Computed values

Crystal & System & Functional & Remark & ¹¹⁵In nuclear quadrupole coupling constant (C_Q) [MHz] \\
\hline
amorphous indium gallium oxide with an atomic In:Ga ratio of 1:2 & In atom (bonded to 5 O; to 6 O without the defect; 3.32 Å from the defect) at an O vacancy (charge 0; the missing O was bonded to 1 In and 2 Ga; nearest metals In at 1.7 Å, Ga at 1.8 Å, Ga at 2.8 Å, Ga at 3.1 Å and In at 3.3 Å) & HSE06 on r²SCAN geometries & such values missed their lab check, which had only other elements; a learned potential made the glass; includes a lasting rearrangement of the glass & 169 \\